We ran HSE06 on a free-standing 2D crystal of ScAlCl6 (ε_biax = +0.75% in plane) and found that its calculated band gap is 5.37 eV.
When CClSb in I4mm, #107 (under 1.5 GPa pressure) is calculated with MS2, the orientationally averaged effective hole mass (harmonic average) is 0.982 mₑ.
When Hg2PbSiAs4 in I-42m, #121 is calculated with WC, the calculated band gap is 0.00 eV.
When Sc2S2Se in R-3m, #166 is calculated with r2SCAN (remark: doubtful: it includes the strain energy of another functional's geometry), the formation energy per atom is -2.06 eV per atom.
We ran AM05 on Ca2B2SiO7 in P-421m, #113 (-1% [100] uniaxial strain) and found that its calculated band gap is 5.94 eV.
We ran PET-OMat-S (machine-learned potential) on Fe2Ni12GaSn in I4/mmm and found that its atomic volume is 11.6 Å3/atom.
We ran r2SCAN on Si3GeC2 in Cmc21 and found that its electron effective mass m* is 0.31 mₑ.
We ran HSE12s on C10O10Re2 in C2/c and found that its calculated band gap is 3.81 eV.
When Mg3Hg5S7Se in P3m1, #156 (lattice parameters set to Cd3Hg5S7Se values) is calculated with r2SCAN, the average nearest-neighbor distance is 2.551 Å and the mean distance between the magnesium site and the 4 closest atoms is 2.522 Å.
We ran r2SCAN on Ce4PdPtN4 in Cmmm, #65 and found that its D_calc is 9.462 g/cm^3, its average nearest-neighbor distance is 2.172 Å, its lattice parameter along the a axis is 5.062 Å, its unit-cell edge length b is 12.57 Å, its lattice parameter c is 5.063 Å and its mean distance between the cerium site and the 5 closest atoms is 2.494 Å.
We ran LDA on Ni3Zn3Ga2 in Pmmm, #47 (remark: doubtful: it includes the strain energy of another functional's geometry) and found that its formation energy per atom is -0.26 eV per atom.
When ScNbMnFe in P4/nmm, #129 is calculated with TM, the magnetic moment per atom is 0.00 μB per atom.